Computed values

Ti3AuAl2 (P4/mmm), (110) surface, 4.0 Å film | HSE (remark: doubtful: it includes the strain energy of another functional's geometry) | surface energy γ 1.8 J/m²
Nb3WMo6(100) slab (P21/m), 15.0 Å film | HSE03 | electronic DOS in a window of about ±0.2 eV centered on the Fermi energy 0.562 states/eV per atom
Cd2HgTe3 (Pmn21) | SevenNet-l3i5 (machine-learned potential) | enthalpy of formation -0.4 eV/atom
CoPt2Cu, thin film exposing the (110) face, about 8 Å thick, with Ir for the outermost Co | HSE | electronic DOS in a window of about ±0.2 eV centered on the Fermi energy 0.394 states/eV per atom | near-EF spin polarization -22.89 % | highest spin magnetic moment among all atomic sites 2.455 μ_B